DFT results

With r2SCAN, we obtain for KLiPuS₃ in Cmcm a magnitude of the Li quadrupole coupling constant of 0.052 MHz and a highest pure quadrupole resonance frequency of lithium of 0.029 MHz.
With r2SCAN+rVV10, we obtain for TlCaAsI₆ in P312 a magnitude of the I quadrupole coupling constant of 769 MHz and a highest pure quadrupole resonance frequency of iodine of 223 MHz.
Calculations on K3Tl4InI8 in R-3m with r2SCAN+rVV10 yield a magnitude of the In quadrupole coupling constant of 1.25 MHz and a highest pure quadrupole resonance frequency of indium of 0.208 MHz.
With r2SCAN, we obtain for NaTbS₂ in R3̄m a magnitude of the S quadrupole coupling constant of 0.039 MHz and a highest pure quadrupole resonance frequency of sulfur of 0.020 MHz.
Calculations on SrLaAuTe₂S in Cmcm with r2SCAN+rVV10 yield a magnitude of the S quadrupole coupling constant of 13.7 MHz and a highest pure quadrupole resonance frequency of sulfur of 7.62 MHz.
Calculations on LaMgSiH in P4/nmm with r2SCAN yield a magnitude of the Mg quadrupole coupling constant of 1.70 MHz, a highest pure quadrupole resonance frequency of magnesium of 0.511 MHz, a Vzz at the Si nucleus of 1.76 ×10²¹ V/m², an EFG asymmetry (Si) of 0.00, a Vzz at the H nucleus of -0.16 ×10²¹ V/m² and an EFG asymmetry (H) of 0.00.
Calculations on La₂CrTaN₅ in P2₁ with r2SCAN yield a magnitude of the Ta quadrupole coupling constant of 1854 MHz and a highest pure quadrupole resonance frequency of tantalum of 389 MHz.
Calculations on CaZn₂Ga₃ in P6/mmm with r2SCAN yield a magnitude of the Zn quadrupole coupling constant of 10.2 MHz, a highest pure quadrupole resonance frequency of zinc of 3.07 MHz, a Vzz at the Ga nucleus of -2.59 ×10²¹ V/m², an EFG asymmetry (Ga) of 0.79, a magnitude of the Ga quadrupole coupling constant of 10.7 MHz and a highest pure quadrupole resonance frequency of gallium of 5.87 MHz.
With r2SCAN+U, we obtain for Bi₂NiTeO₈ in Cmmm a magnitude of the Ni quadrupole coupling constant of 39.7 MHz, a highest pure quadrupole resonance frequency of nickel of 20.1 MHz, a Vzz at the Te nucleus of -5.44 ×10²¹ V/m² and an EFG asymmetry (Te) of 0.79.
Calculations on MnPdPtIn in I4̄m2 with r2SCAN yield a magnitude of the Pd quadrupole coupling constant of 33.7 MHz, a highest pure quadrupole resonance frequency of palladium of 9.94 MHz, a Vzz at the In nucleus of 0.47 ×10²¹ V/m², an EFG asymmetry (In) of 0.00, a magnitude of the In quadrupole coupling constant of 8.83 MHz and a highest pure quadrupole resonance frequency of indium of 1.47 MHz.
Calculations on TiPd14In in P4/mmm with r2SCAN yield a magnitude of the In quadrupole coupling constant of 10.2 MHz and a highest pure quadrupole resonance frequency of indium of 1.69 MHz.
Calculations on Nb₂Ru₃Zn₂ in C2/m with r2SCAN yield a magnitude of the Zn quadrupole coupling constant of 13.7 MHz and a highest pure quadrupole resonance frequency of zinc of 3.72 MHz.